Within PBEsol, a substitutional P impurity at the S site in Cs2NbSBr5 [I4mm, No. 107] (1 in 4) is found to have a M_tot per cell of 1 μ_B and a maximum atom-resolved spin moment of 0.307 μ_B.

Within HSE06, Ag2HgGeS2Se2 [C2, No. 5] is found to have an a of 13.27 angstrom, a unit cell dimension b of 5.755 angstrom and a c-axis length of 5.770 angstrom.

Ti2InN MAX phase was studied in MS-B86bl, where its density of states N(E) averaged over approximately EF ± 0.4 eV equals 0.504 states/eV per atom.

A neutral Ti vacancy in TiV5Sn2 [P-4m2, No. 115] (32-atom cell) was studied in PBEsol, where its density of states N(E) averaged over approximately EF ± 0.4 eV equals 1.289 states/eV per atom.

Within r²SCAN, Hf4NbC4N [R-3m, No. 166] is found to have an a of 3.247 angstrom and a c-axis length of 39.64 angstrom.

A neutral Ni-on-Si antisite defect (next to 1 Ni, 3 Si and 3 Ti) in TiNiSi4 [C2/m, No. 12] (36-atom cell) was studied in HSE06, where its density of states N(E) averaged over approximately EF ± 0.4 eV equals 0.273 states/eV per atom.

Within B3LYP, LuScInF7 [Immm, No. 71] (remark: doubtful: it includes the strain energy of another functional's geometry) is found to have a mixing enthalpy with respect to Cmmm Sc2InF7 and Cmmm Lu2InF7 of 1.312 meV/atom.

TaV3Te8 [R-3m, No. 166] was studied in MACE-MPA-0 (machine-learned potential) (remark: doubtful: it includes the strain energy of another functional's geometry), where its formation enthalpy equals -0.34 eV/atom.